1. Rb2Zn2AsP in P-6m2, no. 187, substitutional Al impurity at the Zn site, site 1f at 2/3 1/3 0.5, in the growth that favours it most: r²SCAN+rVV10 with HSE06 band edges energy of defect formation with the Fermi level at the gap centre 0.74 eV